At the perturbation theory (r²SCAN) level, CdGaPS (space group No. 160) shows an electronic permittivity, as AMSET was given it of 7.4.

At the perturbation theory (r²SCAN) level, Cu2ZrSe2S (space group C2/m) shows an electronic permittivity, as AMSET was given it of 10.0.

According to perturbation theory (r²SCAN), Hg3BeTe4 (space group No. 121) (temperature: 600, bands: hse06, carriers: holes, doping: 19) has an electronic permittivity, as AMSET was given it of 11.6.

According to perturbation theory (r²SCAN), Zn2TeS (space group No. 122) (temperature: 300, bands: hse06, carriers: electrons, doping: 19) has an electronic permittivity, as AMSET was given it of 6.8.